DFT results

Q: What does r2SCAN give for Ir5RhSi4 [C2/m, #12]?
A: The mean distance from Ir to its 11 nearest neighbours is 2.679 Å and the mean distance from Rh to its 11 nearest neighbours is 2.664 Å.

Task: estimate the SevenNet-l3i5 (machine-learned potential) result for TaCo2Cu [P4/mmm, #123].
Answer: volume 12.5 Å³ per atom

Q: What does HSE06 give for RbScIn2Cl6 [R3, #146]?
A: The volume is 33.8 Å³ per atom.

Task: estimate the LDA result for W3Ge5As [C2, #5] (cell parameters taken from Ta3Ge5As).
Answer: density of states within about 0.2 eV of the Fermi level 0.398 states/eV per atom

Task: estimate the AM05 result for CsRbH2Se2 [P1, #1].
Answer: energy of mixing from CsHSe and RbHSe in the P-1 structure 5.307 meV/atom

Task: estimate the r2SCAN result for CaLa2Ga3 [P4/mmm].
Answer: lattice constant a 3.711 Å, lattice constant c 11.34 Å, density 5.605 g/cm³, mean distance to the nearest neighbour 3.213 Å, shortest distance from Ca to its first shell of neighbours 3.151 Å and longest distance from Ca to its first shell of neighbours 3.151 Å

Task: estimate the MS0 result for Mg2Zn2S3Te [P3m1, #156].
Answer: calculated smallest direct gap 0.774 eV

Q: What does HSE06 give for TlGaF4 [P4/mmm] (remark: doubtful: two programs disagree under PBEsol)?
A: The calculated smallest direct gap is 5.775 eV.

Task: estimate the LDA result for PtAuAl4 [P4/mmm, #123] (remark: doubtful: the k-mesh, or the interpolation on it, may be too coarse).
Answer: highest zone-centre vibration of the computed cell 342.2 cm⁻¹

Task: estimate the r2SCAN result for RbZn2BO3Br2 [R32, #155].
Answer: volume 23.5 Å³ per atom

Q: What does HSE06 give for SrPt2B2N [I4/mmm] (at 5 GPa)?
A: The density of states within about 0.2 eV of the Fermi level is 0.198 states/eV per atom.

Task: estimate the LDA result for HgZn7S6Se2 [P3m1, #156].
Answer: calculated band gap 0.81 eV